Calculated properties

When a Zn atom (bonded to 4 O at 1.91 to 2.03 Å) (the higher in coupling of 2 such) in amorphous InGaZnO₄ with a low mass density of 5.53 g cm⁻³ (quenched structure 1, no defects) is calculated with HSE06 on r2SCAN geometries (remark: such values missed their lab check; a learned potential made the glass), the C_Q(⁶⁷Zn) is -14.6 MHz.